First-principles data

Calculations on an unsupported (0001) film with a thickness of 1.49 nm, made of hexagonal ruthenium (space group P6₃/mmc, #194) (d = 7 ML, current parallel to [112̄0], T = 300 K) with PBEsol on rescaled r²SCAN geometries (remark: not checked against measurements) yield a Sharvin conductance per unit width of 30.9 G₀/nm, a ballistic conductance per unit area of 1.61 ×10¹⁵ S/m², a ballistic conductance per unit area relative to bulk of 1.10 and a conductivity normalised by its bulk value at the same constant τ of 0.918. With RPBE on PBEsol geometries, we obtain for iron replacing tungsten at the pure screw (1/2)⟨111⟩ dislocation in cubic tungsten (space group Im3̄m, #229) (Burgers vector b = 1/2⟨111⟩, ξ = ⟨111⟩, linear defect density of 1 per 8.2 Å) (remark: the same calculation in r2SCAN missed its lab check) a defect–dislocation binding energy, positive for attraction of 0.50 eV. Calculations on the step in which adsorbed AlH₃Cl and adsorbed TaCl₄ react to give adsorbed TaHCl₄ and adsorbed AlH₂Cl on Al-terminated Al₃Ta(110) with rev-vdW-DF2 (remark: this method missed its lab check; the program warned about an electronic state; a lower path, on which other bonds change too, may exist) yield an activation energy relative to the separately adsorbed reactants of 0.93 eV. Calculations on the reaction [C6H4N3]* + Mo(CO)6 → [C6H4N3]Mo(CO)5* + CO at a full inhibitor layer of benzotriazole (bound by benzotriazole + OH* → C6H4N3* + H2O; 2.1 per nm²), less one molecule per cell, on a-SiO₂ (4.1 OH/nm²) (1.45 nm² surface unit cell) with HSE06-D3(BJ)//r²SCAN+rVV10 (remark: not checked against measurements; one patch of a glass that a learned potential made; the reference layer relaxed to a lower form; the slab has a lower form) yield an energy of the adsorbed products relative to the separated reactants of 0.17 eV and a reaction energy from the separated reactants to the separated products of 0.38 eV. Calculations on an In atom (bonded to 6 O; 3.30 Å from the defect) at interstitial H (charge -1; as a hydroxyl; nearest metals Zn at 2.3 Å, Zn at 2.5 Å, In at 2.7 Å, In at 2.9 Å and In at 2.9 Å) in amorphous In-Zn-O with In:Zn = 2:1 with r²SCAN (remark: not checked against measurements; a learned potential made the glass; it may ionize in a larger cell; metals trap two of the electrons, and in HSE06 such forms are almost never as stable as charge +1; includes a lasting rearrangement of the glass; without the cell's charged background, about 0.2 eV higher per unit of positive charge; with the core hole its sign may differ) yield an initial-state In 1s core-level binding energy shift relative to the In average in the defect-free film of 0.23 eV and a defect-induced initial-state shift in the In 1s binding energy of the same atom of 0.13 eV. Calculations on a vacancy on the Zn sublattice in wurtzite zinc oxide (space group P6₃mc, #186) (spin-polarized, total moment 2 μB at charge state 0 and 1 μB at charge state -1) with DD-r²SCAN yield a configuration-coordinate difference ΔQ between the q = 0 and q = -1 equilibrium geometries of 2.64 amu^½ Å and a maximum displacement of any atom between the q = 0 and q = -1 geometries of 0.17 Å. With r²SCAN, we obtain for vacancy-assisted Ru migration in hexagonal rhenium (space group P6₃/mmc, #194) (replacing rhenium, with a rhenium-site vacancy as its partner) (remark: this method missed its lab check on differences between solutes) an Ea for diffusion, equilibrium cv of 5.15 eV and a Q at fixed vacancy concentration of 1.90 eV. Calculations on the gas-phase reaction Mg(OMe)2 + NH3 → Mg(NH2)(OMe) + MeOH with CCSD(T)//PBE0-D3(BJ) (remark: not checked against measurements; the saddle lies below the separated products; the reactants first form a complex; the barrier from the reactants' complex may be much higher) yield a ΔH^‡ at 298 K for one step, referenced to isolated reactants of -33.3 kJ mol⁻¹. Calculations on the gas-phase reaction MoF6 + SiH(NH2)3 → MoHF5 + SiF(NH2)3 (second reactant: a molecular model of a hydride on nitride; surface modeled: silicon nitride) with transition-state theory with Eckart tunneling on ωB97M-V//ωB97X-D3(BJ) (remark: not checked against measurements) yield a log₁₀ reaction probability per collision (100 °C, high-pressure limit) of -9.7, a log₁₀ reaction probability per collision (200 °C, high-pressure limit) of -8.8, a log₁₀ reaction probability per collision (300 °C, high-pressure limit) of -8.2 and a log₁₀ reaction probability per collision (400 °C, high-pressure limit) of -7.8. With HSE06, we obtain for O on C's site in 4H-SiC (space group P63mc) (in its lowest form at each charge) (remark: a charge isn't stable at this strain; not checked against measurements) an E_form(ε_biax = -2%) − E_form(ε_biax = 0), (001) plane, q = +1, EF = EV of 189 meV. Calculations on a recoiling O atom in HfO2 (monoclinic baddeleyite structure, axes a < b < c, β = 99°, bonded to 4 Hf, 192-atom cell at 0 K, kicked along [1 0.07 0.37], 61° from pointing at a bonded neighbour, on a line that passes 0.9 Å from the O atom 2.8 Å ahead, one trajectory after a recoil of 27.1 eV) with r²SCAN (remark: not checked against measurements) yield a total formation energy of the relaxed residual defects of 5.12 eV. Calculations on the etch step (*Si)2SiBr2 + HBr(g) → (*Si)SiBr3 + *SiH (HBr breaking the Si-Si back bond; once the site has reacted with 1 HBr) on Si(100)-(2×1), with one Br on each dimer atom (1.18 nm² cell) with r²SCAN+rVV10 (remark: not checked against measurements; includes the strain of a crowded layer) yield an E_ads of the reactant prior to reaction (more negative = stronger binding) of -0.24 eV and an energy change from the separated reactants to the product of -0.25 eV. With r²SCAN+rVV10, we obtain for a neutral C atom on Ge's site in H-covered Ge(110) (surface cell area 1.36 nm²) an average C-host bond distance d_avg (surface atomic layer) of 2.03 Å, a bond length averaged over all bonds from a second-atomic-layer C atom to the host lattice of 2.06 Å, an average bond length between C in the third atomic layer and its host neighbors of 2.09 Å, a mean length of the C atom's bonds to the host (in the fourth atomic layer) of 2.10 Å and an average C–host bond length for C in the sixth atomic layer of 2.10 Å. With ωB97M-V//ωB97X-D3(BJ), we obtain for the reactant complex of the gas-phase reaction WCl5 + Si(OCH3)(OSiH3)3 → W(CH3O)Cl4 + SiCl(OSiH3)3 (doublet; second reactant: a molecular model of a methoxy group; surface modeled: silica) (remark: not checked against measurements; strong spin-orbit coupling is left out) a H − H(separated reactants) at 298 K of -80.2 kJ mol⁻¹. Calculations on the reaction AlH(CH3)I* → AlHI* + CH3* on Al-terminated θ-CuAl2(001) with rev-vdW-DF2 (remark: this method missed its lab check) yield an activation energy from the adsorbed reactant of 0.57 eV and an energy of the activated complex relative to the reactant in the gas phase of -1.31 eV. Calculations on the IrF dissociation step (IrF(a) → Ir(a) + F(a)) on Ir(111) with an existing iodine adlayer of 2.9 atoms/nm² (1.03 nm² surface supercell) with harmonic transition-state theory on rev-vdW-DF2 (remark: this method missed its lab check on clean surfaces' barriers) yield a 200 °C forward rate constant, log10(k/s⁻¹) of -1.2, a 300 °C forward rate constant, log10(k/s⁻¹) of 1.2, a 400 °C forward rate constant, log10(k/s⁻¹) of 2.9 and a log10 of the reverse rate constant in s⁻¹ at 300 °C, per site at unit coverages of 9.0.